* (101) face of alpha-cristobalite SiO₂ carrying 4.9 hydroxyls per square nanometre as single silanols, C atom (in a molecule with no bond to the surface; bonded to H, 2 C and Ru; one of 10 alike) of intact adsorbed RuCp2, 0.61 nm⁻² coverage: PBEsol ΔSCF on r²SCAN+rVV10 geometries (remark: not checked against measurements) core-level C 1s binding-energy shift (relative to C bonded to H, 2 C and Ru in gaseous RuCp2) 0.11 eV